| compound | system | functional | F-H distance [Å] |
|---|---|---|---|
| gaseous HF | name: hydrogen fluoride | ωB97X-D3(BJ) | 0.922 |